β-Si3N4, silicon self-interstitial (Si_i), charge +3, spin 1/2, about Cs symmetry, nucleus: N with 3 Si at 1.74 to 1.76 Å, 1.74 Å from the atom with the most spin | r2SCAN on HSE06 geometries | ¹⁴N nuclear quadrupole coupling constant -1.69 MHz | N↑ − N↓ in the atom's Voronoi cell 0.141 electrons
W(110) + 3.5 Br nm⁻² (terrace), etch step *WBr2 + *Br → WBr3(g) (the W is an adatom, and takes Br from the terrace), 1.13 nm² cell | transition-state theory on rev-vdW-DF2//r2SCAN+rVV10 (remark: not checked against measurements; the products lie above the transition state) | log10(k/s⁻¹) for barrier crossing at 25 °C -5.6 | log10(k/s⁻¹) for barrier crossing at 250 °C 2.3 | log10(k/s⁻¹) for barrier crossing at 600 °C 6.4
clean TiN(100) surface, reaction [C6H6N]* + Ru(PhEt)(Et-chd) → [C6H6N]Ru(PhEt)* + Et-chd (Ru(PhEt)(Et-chd) = (1-ethyl-1,4-cyclohexadiene)(ethylbenzene)ruthenium) at a full inhibitor layer of aniline (bound by aniline → C6H6N* + ½ H2; 4.5 per nm²), less one molecule per cell,, 1.78 nm² cell, gas at 10 Pa | transition-state theory on optB88-vdW//r2SCAN+rVV10 (remark: not checked against measurements; from a constrained structure, not a true saddle; its electronic state is in doubt; with estimated vibrations) | log10 of the net rate per site in s⁻¹ at 150 °C, for this reaction in the absence of competing ones -17.8 | log10 of the net rate per site in s⁻¹ at 250 °C, for this reaction in the absence of competing ones -14.7 | log10 of the net rate per site in s⁻¹ at 350 °C, for this reaction in the absence of competing ones -12.5
gaseous GeH2(NMe3), name: dihydrido(trimethylamine)germanium | ωB97M-V//ωB97X-D3(BJ) | Ge 4p contribution to the orbital from which the electron is removed in vertical ionisation 60 % | Ge 4s contribution to the orbital from which the electron is removed in vertical ionisation 21 % | H 1s contribution to the orbital from which the electron is removed in vertical ionisation 16 % | root-mean-square orbital radius r_rms of the electron removed by vertical ionization 1.7 Å
transition state of the gas-phase reaction Hf(CH3)2Cp2 + SiH(OSiH3)3 → HfH(CH3)2Cp + Si(OSiH3)3(cyclo[CHCHCHCHCH]), singlet path; second reactant: a molecular model of a hydride; surface modeled: silica | ωB97X-D3(BJ) (remark: another of the model's groups binds in the highest saddle, which may lie too low) | forming Si–C bond length 2.72 Å | Mayer bond order of the incipient Si···C bond 0.21
amorphous In-Ga mixed oxide with a molar In-to-Ga ratio of 2:1, In atom (neighbours O at 2.06, 2.12 and 2.12 Å; nearest metal In at 3.26 Å; 3.37 Å from the defect) with the most spin in its sphere at an O vacancy holding one H (charge 0; as H on metal; the missing O was bonded to 2 In and 1 Ga; nearest metals Ga at 1.9 Å, In at 2.2 Å, In at 2.3 Å, In at 3.4 Å and In at 3.5 Å) | r2SCAN (remark: a learned potential made the glass; this form is never the stable one in HSE06) | spin-up minus spin-down s-electron count in the atomic PAW sphere 0.168 electrons | p-orbital spin population in the atom's PAW sphere 0.095 electrons | l = 2 spin population in the atom's PAW augmentation sphere 0.004 electrons
AlF3 in the amorphous phase, reaction Al* + 3 F* + 3 SiI4(g) → Al vacancy + AlI3(g) + 3 SiFI3(g) at a top Al atom (originally bonded to 5 F), 1.39 nm² cell | HSE06-D3(BJ)//r2SCAN+rVV10 (remark: r2SCAN+rVV10 missed its lab check on which materials etch; one site of one small amorphous model) | net reaction energy per atom removed 3.37 eV
an isolated pair of neutral P and Xe atoms, lowest electronic state found, classical scattering by the repulsive part of the potential, by centre-of-mass energy | scalar-relativistic PBE0 (remark: not checked against measurements) | momentum-transport cross section for collisions at 100 eV 4.71 Å² | momentum-transport cross section for collisions at 300 eV 2.71 Å² | momentum-transport cross section for collisions at 1000 eV 1.34 Å² | momentum-transport cross section for collisions at 3000 eV 0.631 Å²
V_O–2H complex in low-density a-InGaZnO4 (5.53 g/cm³), mean over sites | HSE06 (remark: a learned potential made the glass; not checked against measurements) | lowest Em for one H jump from metal to metal, charge 0 0.86 eV | lowest single-step barrier for H2 formation from two metal-bound H atoms in charge state 0 1.50 eV | lowest single-hop energy barrier to rearrangement of two cation-bound H into one cation-bound H and an OH group at net charge 0 1.65 eV
bare RuAl(110), surface Ru atom (bonded to 6 Al and 4 Ru, and to C of the adsorbate; 0.1 Å above the adsorbate-free surface's top heavy atom; one of 2 alike) beside reacted tricarbonyl(2,3-dimethylbutadiene)ruthenium (split into C8H10O2Ru (on Al and Ru) and CO (on Ru)), coverage 1.00 per nm² | r2SCAN ΔSCF on r2SCAN+rVV10 geometries (remark: its lab check passed, but had no case like this; other products may be lower) | Ru 3d5/2 core-level shift with respect to the substrate line 0.03 eV | Ru 3d5/2 CLS in the initial-state approximation, relative to the substrate peak 0.04 eV | Ru 3d5/2 core-level shift from the substrate line (final-state part only) -0.01 eV
monoclinic HfO2, selenium atom occupying an oxygen lattice site (SeO), on the O site with 4 Hf neighbours at a mean 2.20 Å, net spin 1 μB at charge +5 and 0 μB at charge +4 | r2SCAN (remark: it has rearranged away from the named sites; one charge is never the lowest (negative U); an unsure charge correction; one charge would lose its carrier to a band; the host also self-traps holes; such barriers missed their lab check, and real ones can be far lower) | height of the crossing point above the initial-state minimum in the configuration coordinate diagram, hole capture at q = +4 0.52 eV
Pb on S's site in free-standing monolayer 2H-MoS2 | HSE06 (remark: such sites, shapes and spins missed their lab check) | N_↑ − N_↓ (q = +2) 0.0 μB | shortest Pb–S interatomic distance at charge +2 3.00 Å | Pb Bader charge, charge state +2 0.92 e | N_↑ − N_↓ (q = +1) 1 μB | shortest Pb–Mo interatomic distance at charge +1 3.15 Å | Pb Bader charge, charge state +1 0.79 e
neutral Cu atom interacting with a neutral Pd atom in vacuum, lowest electronic state found, relative to the separate atoms | scalar-relativistic ωB97M-V (remark: not checked against measurements) | interaction energy at a separation of 1.3 Å 33.63 eV | interaction energy at a separation of 1.4 Å 20.68 eV | interaction energy at a separation of 1.5 Å 12.42 eV | interaction energy at a separation of 1.6 Å 7.163 eV | interaction energy at a separation of 1.8 Å 1.739 eV | interaction energy at a separation of 2 Å -0.354 eV
the gas-phase dissociation MoCp2(NH2) → MoCp2 + NH2 | PBE0-D3(BJ)//ωB97X-D3(BJ) (remark: not checked against measurements) | bond cleavage energy at 0 K 2.25 eV
short-circuited Ru(0001)/Pca2_1-Hf0.5Zr0.5O2(111)/Ru(0001) heterostructure, 6 cation planes thick, ordered alloy, hcp Ru strained to fit the film, abrupt single-domain model, polarization counted from cubic fluorite, with 1/2 F added for each outermost cation at its top interface, at the bottom electrode | PBEsol with a finer k-mesh on r2SCAN+rVV10 geometries (remark: the same calculation in r2SCAN+rVV10 missed its lab check; includes any change in the interface's bonding) | Φn(P away from electrode) − Φn(P toward electrode) -0.16 eV
a-SiO2 with Si-CH3 species at an areal density of 4.1 nm⁻², etch step (*O)3Si(CH3) + HF(g) → (*O)2SiF(CH3) + *OH (HF breaking the Si-O back bond), at the Si that starts bonded to O at 1.62, O at 1.64, O at 1.67 and C at 1.85 Å, whose 1.62 Å bond breaks, 1.45 nm² cell | r2SCAN+rVV10 (remark: one patch of a glass that a learned potential made; one site of one small amorphous model) | Si-F distance at the transition state (a bond that the reaction forms) 1.96 Å | O-H distance at the transition state (a bond that the reaction forms) 1.10 Å | scissile F–H bond length in the transition structure 1.28 Å | scissile Si–O bond length in the transition structure 1.78 Å | TS imaginary frequency (lower bound) 524 cm⁻¹
rupture of the Si–O bond of the HSQ model compound SiH(OSiH3)2–OSiH3 by the F⁻ anion in aqueous media, 3 further explicit waters, etchant at 1 mol/L, associative path | PBE0-D3(BJ)/SMD//B3LYP-D4 (remark: this method missed its lab check; the change with temperature is unreliable) | per-bond log10 TST rate (rate in s⁻¹) for 1 M etchant at T = 80 °C 0.5
Ge(100)-(2×1), with one OH and one H on each dimer, and every OH on the same side of the row, gain peak (mostly the symmetric C-H stretch of CH3 bonded to N) in the infrared difference spectrum (after less before, reacting groups only, field normal to the surface, 20 cm-1 line width) of the step O-H* + Hf(NEtMe)4 → O-Hf(NEtMe)3* + HNEtMe, 1.3 nm² cell | r2SCAN+rVV10 (remark: the product may have lower forms) | vibrational frequency in the harmonic approximation 2941 cm⁻¹
single Co atom on freestanding pristine monolayer 1H-TaS2 | r2SCAN+rVV10 on rev-vdW-DF2 geometries (remark: not checked against measurements; assumes that the spin changes freely; noisy, as this method makes the sheet falsely magnetic) | through-plane migration barrier across the sheet from the landing site 2.46 eV
β-Ga2O3 in C2/m, Ni on Ga's site, on the Ga site with 6 O neighbours at a mean 2.00 Å, net spin 0 μB at charge +1 and 1 μB at charge 0 | HISS (remark: this method missed its lab check) | (+/0) donor level above the valence band 1.24 eV | (+/0) donor level below the conduction band 4.15 eV
beta-Mn-type Mo3Al2C, r2SCAN structure | LAK | Sharvin conductance per unit area through the (001) plane 0.320 ×10¹⁵ S/m² | Sharvin conductance per unit area through the (110) plane 0.306 ×10¹⁵ S/m² | Sharvin conductance per unit area through the (111) plane 0.311 ×10¹⁵ S/m²
scission of surface-bound Mo(CH2CHCHCH2)(CH2CHCHCH) into surface-bound Mo(CH2CHCHCH2) and CH2CHCHCH on Mo(110) | RPBE//rev-vdW-DF2 (remark: this method puts whole depositions too far uphill) | ΔE of reaction with adsorbates at infinite separation -0.11 eV
otherwise Cl-passivated Si(001)-2×1 surface, reaction SiHCl3(g) → SiHCl2* + Cl* (dissociative adsorption) at the two atoms of one dimer (bare Si and bare Si), 2.36 nm² cell | RPBE//r2SCAN+rVV10 (remark: r2SCAN+rVV10 missed its lab check on barriers) | activation energy with respect to the adsorbed reactant 0.35 eV | ΔE‡ measured from the infinitely separated reactants 0.58 eV | reverse barrier 1.50 eV | overall activation energy, largest rise from any state to a later one 0.58 eV
ZrAl in Cmcm, randomly placed Al vacancies, 6.2 per 100 lattice sites, or 12% of the Al sites | PBEsol | typical nearest-neighbour Al–Al separation 2.60 Å | typical separation of Al from its nearest Zr neighbour 2.83 Å | typical nearest-neighbour Zr–Zr separation 3.18 Å